HSE06 ΔSCF on r²SCAN+rVV10 geometries predicts that a surface O atom (bonded to Mo of the adsorbate; 2.7 Å above the adsorbate-free surface's top heavy atom) beside the adsorbed product of the step MoO2Cl* → MoO2* + Cl* (earlier: MoO2Cl2 dissociates at its bond to Cl) on clean wz-ZnO(10-10) surface (surface concentration Γ = 0.75 nm⁻²) (remark: its lab check passed, but had no case like this; the product may have lower forms) has an O 1s core ionization energy (relative to the vacuum level of the surface with no adsorbate, calibrated using one experimental peak) of 535.60 eV and an O 1s BE shift from the substrate signal of 0.23 eV.
rev-vdW-DF2 predicts that the band of the O-H stretch of hydrogen-bonded OH bonded to Si (the lower in wavenumber of 2 such; one mode per cell) at the reacting site after the step O-H* + Hf(OMe)4 → O-Hf(OMe)3* + MeOH on OH-terminated α-cristobalite SiO2(101) with 4.9 single Si-OH groups per nm² (lateral cell size 1.6 nm²) (remark: the product may have lower forms) has an average bond length for the stretching mode of 0.999 Å.
DFT (r2SCAN) predicts that interstitial N2 in an amorphous In–Ga–Zn oxide with atomic ratio In:Ga:Zn = 3:2:1 (vs. gas-phase N2, Fermi level set to the CB edge) (remark: a learned potential made the glass; not checked against measurements; without dispersion) has a standard deviation of the formation energy across sites adjacent to voids in charge state 0 of 0.43 eV.
harmonic transition-state theory on rev-vdW-DF2 predicts that H2O(ads) → OH(ads) + H(ads) on Mo(110) at a Br precoverage of 6.2 nm⁻² (simulation cell of 1.12 nm² in the surface plane) (remark: this method missed its lab check on clean surfaces' barriers; any barrier to entering the layer is left out) has a log10 of the reactive sticking coefficient at 300 °C, neglecting site blocking by the layer of -1.3.